Calculated properties

* Mg3S2Se in P3m1, substitutional gold impurity at the magnesium site (next to 3 S and 1 Se), substitution level 1/12: DFT (PBEsol) (remark: doubtful) total magnetic moment per cell 0.908 μ_B, maximum local spin moment 0.245 μ_B
* HfSSe in P3m1, substitutional phosphorus impurity at the selenium site, substitution level 1/9: DFT-LDA (remark: doubtful) total magnetic moment per cell 0.002 μ_B, maximum local spin moment 0.000 μ_B
* Sc2MnSe4 in Fd-3m, neutral scandium-site vacancy, simulation box of 28 atoms: DFT (PBEsol) total magnetic moment per cell 17 μ_B, maximum local spin moment 4.002 μ_B
* hexagonal InGaO3 in P63/mmc, neutral indium-site vacancy, simulation box of 30 atoms: DFT (PBEsol) total magnetic moment per cell 3 μ_B, maximum local spin moment 0.301 μ_B